Computed values

r2SCAN ΔSCF run on α-Al2O3, defect pair of interstitial O and interstitial O, charge 0, atom: Al with 6 O at 1.80 to 2.10 Å, 1.8 Å from the defect (remark: such values missed their lab check, which had only other elements) finished: core-level Al 2p binding-energy shift (relative to the perfect crystal) = -0.43 eV, initial-state part of the Al 2p shift (relative to the perfect crystal) = -0.43 eV, final-state (screening) part of the Al 2p shift (relative to the perfect crystal) = 0.00 eV